Simulation summary

DFT (PBEsol) gives Nb$_3$Ni$_2$ (space group I4/mmm) a ΔH$_f$ of -0.1 eV atom⁻¹.